## HfTi2ZrSe7Te, 2D slab
PBE results
remark: doubtful
vacuum work function: 5.30 eV